First-principles data

| Compound | Symmetry | Case | Theory | Remark | Isotropic hyperfine constant a(²⁹Si) [MHz] | ²⁹Si anisotropic hyperfine parameter b (with A∥ = a + 2b) [MHz] |
|---|---|---|---|---|---|---|
| silicon (Si) | - | point defect Rh_Si, charge 0, spin 1/2, about C3v symmetry, nucleus: Si with 4 Si at 2.34 to 2.35 Å, 2.34 Å from the atom with the most spin, mean of 3 alike | r2SCAN on HSE06 geometries | sensitive to the k-mesh; the isotropic part lacks core polarization | 3.35 | 0.59 |
| beta-silicon nitride | - | H_i–Ti_Si center, charge -2, spin 1/2, about Cs symmetry, nucleus: Si with 4 N at 1.67 to 1.82 Å and 1 H at 1.75 Å, 2.84 Å from the atom with the most spin, mean of 2 alike | PBEsol on HSE06 geometries | the isotropic part lacks core polarization | -16.0 | -1.08 |
| 4H-silicon carbide | - | V_Si–O_C center, 4H polytype, charge +1, spin 3/2, on the hexagonal site of C and the quasi-cubic site of Si, about Cs symmetry, nucleus: Si with 4 C at 1.83 to 1.89 Å, 1.83 Å from the atom with the most spin, mean of 2 alike | HSE06 hybrid DFT | a state with opposed spins is lower; not HSE06's ground state; the isotropic part lacks core polarization | 11.3 | 0.20 |
| alpha-quartz SiO2 | P3221 | C on Si's site next to P on Si's site, charge 0, spin 1/2, about C1 symmetry, nucleus: Si with 4 O at 1.61 to 1.63 Å, 2.7 Å from the atom with the most spin | PBEsol on HSE06 geometries | this charge is never the stable one; the isotropic part lacks core polarization | -5.37 | -1.56 |